{"formula": "CaLi₂O", "sg": "P4/nmm", "xc": "DFT (r2SCAN)", "volume [Å³ per atom]": 17.3}
{"formula": "Mg₃Pb₂Ca₂Tl₂Ge₄S₁₆", "sg": "I-42d", "xc": "hybrid DFT (HSE06)", "formation energy [eV per atom]": -0.94}
{"formula": "ordered In₀.₂₅Ga₀.₇₅S", "sg": "Pnma", "case": "(201) slab", "xc": "r2SCAN+rVV10", "surface energy [J/m²]": 0.62}
{"formula": "LiTe3", "sg": "C2", "case": "no spin", "xc": "r2SCAN+rVV10", "calculated band gap [eV]": 0.73}
{"formula": "ordered BeTe₀.₆Se₀.₄", "sg": "I-4m2", "xc": "Boltzmann equation in r2SCAN", "share of the lattice thermal conductivity that is tunnelling between modes at 300 K by the Boltzmann equation in r2SCAN [%]": 0.26, "ratio of the best direction's lattice thermal conductivity to the worst's at 300 K by the Boltzmann equation in r2SCAN": 1.87, "lattice thermal conductivity in its worst direction at 300 K by the Boltzmann equation in r2SCAN [W/(m K)]": 22.37, "mean width of the phonons, as a share of their frequency, in r2SCAN at 300 K [%]": 0.3, "mean lattice thermal conductivity in r2SCAN at 300 K [W/(m K)]": 35.35}
{"formula": "Gd2CoIrB4", "sg": "P21/m", "case": "(10-1) surface", "xc": "r2SCAN+rVV10", "surface energy [J/m²]": 2.12}
{"formula": "Zn₃Cu₆As₄S₁₂", "sg": "R3", "xc": "DD-r2SCANH with spin-orbit coupling", "excess of the least direct gap over the band gap by DD-r2SCANH [eV]": 0.16}
{"formula": "GaLiSi₂As₄", "sg": "I-42m", "xc": "hybrid DFT (HSE06)", "highest vibration at Γ, without the longitudinal shift, in HSE06 [cm⁻¹]": 480, "strength of the strongest infrared line in HSE06 [km/mol per formula unit]": 680, "strength per volume of all the infrared lines in HSE06 [km/mol per Å³]": 9.90, "share of the strongest infrared line in the strength of all, in HSE06 [%]": 40, "frequency of the strongest infrared line in HSE06 [cm⁻¹]": 372}
{"formula": "LiAlF4", "sg": "P21/c", "xc": "r2SCAN, of the electrons alone, at long wavelengths", "birefringence": 0.010, "refractive index": 1.405}
{"formula": "SnMgNa₂", "sg": "P6₃/mmc", "xc": "r2SCAN+rVV10", "shear modulus [GPa]": 22, "Young's modulus [GPa]": 51}
{"formula": "Al₃Mg₃N₅", "sg": "R3m", "xc": "DFT (r2SCAN)", "largest coupling of a longitudinal thickness vibration [%]": 2.2, "largest longitudinal piezoelectric strain coefficient [pC/N]": 3.6, "largest longitudinal piezoelectric stress coefficient [C/m²]": 0.83, "largest transverse coefficient e31,f of a clamped film [C/m²]": 0.46, "largest longitudinal piezoelectric voltage coefficient [mV m/N]": 31.5, "largest harvesting figure e31,f²/ε [GPa]": 1.9}
{"formula": "Al₄RhSrSi₂", "sg": "P4/mmm", "xc": "DFT (r2SCAN)", "density [g/cm³]": 3.92, "energy above competing phases [meV/atom]": 203, "cohesive energy [eV/atom]": 4.24, "states at Fermi level [per eV per atom]": 0.31}
{"formula": "Ba2OsH6", "sg": "Fm-3m", "case": "(551) surface", "xc": "DFT (r2SCAN)", "surface energy [J/m²]": 0.61}
{"formula": "Hf₉Mg₅N₁₄", "sg": "C2/m", "xc": "DFT (r2SCAN)", "width of the clear window above the lowest plasmon [eV]": 0.00, "width of the hyperbolic range of photon energy [eV]": 0.00, "chroma C*": 31, "lightness L*": 33, "redness a*": 25, "yellowness b*": -17}
{"formula": "TcMoB₄", "sg": "Pmmn", "xc": "DFT (r2SCAN)", "shear modulus [GPa]": 254, "Young's modulus [GPa]": 597}
{"formula": "Ni₅PrP₂", "sg": "Immm", "xc": "DFT (r2SCAN)", "volume [Å³ per atom]": 13.3}